| Compound | Symmetry | Method | Bulk modulus [GPa] |
|---|---|---|---|
| TaSnK2O6 | Fm-3m | HSE06 hybrid DFT | 171 |
| GaIn5As3P3 | P3m1 | PET-MAD-S 1.6 (machine-learned potential) | 61 |
| Ca2RhAl3 | R-3m | MACE-MPA-0 (machine-learned potential) | 73 |
| Ag2NaKC4N4 | P2/m | PET-OMAD-S (machine-learned potential) | 17 |